Computed values

We ran PET-MAD-S 1.6 (machine-learned potential) on rhombohedral CaIn2PbCl6 in R3 and found that its elastic modulus C44 is 7.17 GPa, its polycrystalline Poisson's ratio ν (Hill average) is 0.384, its polycrystalline longitudinal elastic wave velocity vl is 2.649 km s⁻¹, its polycrystalline transverse sound velocity is 1.149 km s⁻¹ and its Debye temperature from elastic constants is 121.6 K.
We ran DFT-PBEsol on ZnSc2O4 in Fd-3m and found that its elastic modulus C44 is 91.10 GPa, its polycrystalline Poisson's ratio ν (Hill average) is 0.295, its polycrystalline longitudinal elastic wave velocity vl is 7.723 km s⁻¹, its polycrystalline transverse sound velocity is 4.166 km s⁻¹ and its Debye temperature from elastic constants is 609.3 K.
When rhombohedral In3Ga2As2P3 in R3m is calculated with PET-MAD-S 1.6+D3(BJ) (machine-learned potential), the elastic modulus C44 is 29.74 GPa, the polycrystalline Poisson's ratio ν (Hill average) is 0.286, the empirically predicted hardness HV is 5.011 GPa, the polycrystalline longitudinal elastic wave velocity vl is 4.715 km s⁻¹, the polycrystalline transverse sound velocity is 2.579 km s⁻¹ and the Debye temperature from elastic constants is 296.1 K.
When tetragonal Al5AsSb4 in I-4 is calculated with PET-OMat-S+D3(BJ) (machine-learned potential), the elastic modulus C44 is 40.72 GPa, the polycrystalline Poisson's ratio ν (Hill average) is 0.272, the empirically predicted hardness HV is 4.639 GPa, the polycrystalline longitudinal elastic wave velocity vl is 4.848 km s⁻¹, the polycrystalline transverse sound velocity is 2.712 km s⁻¹ and the Debye temperature from elastic constants is 297.0 K.
We ran PET-OMat-S (machine-learned potential) on LiFeI4 in I-4 (remark: not the ground state) and found that its elastic modulus C44 is 3.46 GPa, its polycrystalline Poisson's ratio ν (Hill average) is 0.229, its polycrystalline longitudinal elastic wave velocity vl is 1.321 km s⁻¹, its polycrystalline transverse sound velocity is 0.783 km s⁻¹ and its Debye temperature from elastic constants is 73.53 K.
When Ga2AlBSb4 in P-42m is calculated with DFT-PBEsol, the elastic modulus C44 is 44.24 GPa, the polycrystalline Poisson's ratio ν (Hill average) is 0.255, the empirically predicted hardness HV is 5.414 GPa, the polycrystalline longitudinal elastic wave velocity vl is 4.518 km s⁻¹, the polycrystalline transverse sound velocity is 2.591 km s⁻¹ and the Debye temperature from elastic constants is 289.9 K.
We ran DFT-PBEsol on cubic LiLaScCd in F-43m and found that its elastic modulus C44 is 28.66 GPa, its polycrystalline Poisson's ratio ν (Hill average) is 0.341, its polycrystalline longitudinal elastic wave velocity vl is 3.666 km s⁻¹, its polycrystalline transverse sound velocity is 1.799 km s⁻¹ and its Debye temperature from elastic constants is 206.0 K.
When CdZn4SSe4 in I-4m2 is calculated with PET-OMAD-S+D3(BJ) (machine-learned potential), the elastic modulus C44 is 33.72 GPa, the polycrystalline Poisson's ratio ν (Hill average) is 0.336, the polycrystalline longitudinal elastic wave velocity vl is 4.298 km s⁻¹, the polycrystalline transverse sound velocity is 2.136 km s⁻¹ and the Debye temperature from elastic constants is 254.6 K.